According to HSE06, As substituting for Si at the Σ5 (001) twist grain boundary in diamond-cubic Si (charge +1, GB area of 1.48 nm² per solute atom) (remark: not checked against measurements; no finite-size charge correction) has a lowest segregation energy, referenced to a substitutional site in bulk Si (negative values favour segregation) of -0.26 eV.